First-principles data

When L12 TaCo3 (applied [001]–[110] shear of +2.25%) is calculated with MS0, the density of states within about 0.2 eV of the Fermi level is 0.536 states/eV per atom, the mean Fermi velocity is 3.229 10⁵ m/s, the energy relative to the unstrained cell is 3.667 meV/atom and the shear stress is 4.508 GPa.